Simulation summary

Formula; Symmetry; Functional; Result
C3H8N4O2S; P21/c; r2SCAN+rVV10; "N 2p orbital occupancy per atom 3.8; VBM-referenced center of mass of the occupied N 2p partial DOS -5.54 eV; S 3p orbital occupancy per atom 4.4; VBM-referenced center of mass of the occupied S 3p partial DOS -1.20 eV"
hexagonal Al1 Au1 Cu1 Mg3 Y3; P-6; r²SCAN; "Y 4d orbital occupancy per atom 2.3; centre of gravity of the occupied Y 4d states with respect to the Fermi energy -1.67 eV; Cu 3d orbital occupancy per atom 9.8; centre of gravity of the occupied Cu 3d states with respect to the Fermi energy -3.02 eV; Au 5d orbital occupancy per atom 9.6; centre of gravity of the occupied Au 5d states with respect to the Fermi energy -5.15 eV"